{"formula": "bare (001) surface of monoclinic HfO2", "case": "C atom (bonded to 3 H and C; 2.1 Å above the adsorbate-free surface's top heavy atom; one of 2 alike) of intact adsorbed AlEt3, coverage 0.95 per nm²", "xc": "r²SCAN+rVV10", "remark": "the surface is metastable, as it has a lower form; at best metastable, as a reacted form is lower", "distance from C to its nearest bonded H neighbour [Å]": 1.09, "distance from C to its farthest bonded H neighbor [Å]": 1.10, "C-C bond distance [Å]": 1.53}
{"formula": "beta-Si3N4 (0001) (clean surface)", "case": "C atom (bonded to 3 H and Pt; C-Pt 2.03 Å; one of 2 alike) of intact adsorbed Pt(MeCp)Me3, coverage 0.67 per nm²", "xc": "r²SCAN+rVV10", "remark": "the surface is metastable, as it has a lower form; partly dissociated, with a bond stretched by over 18%; at best metastable, as a reacted form is lower", "distance from C to its nearest bonded H neighbour [Å]": 1.08, "distance from C to its farthest bonded H neighbor [Å]": 1.09, "height above the topmost non-hydrogen atom of the adsorbate-free surface [Å]": 1.8}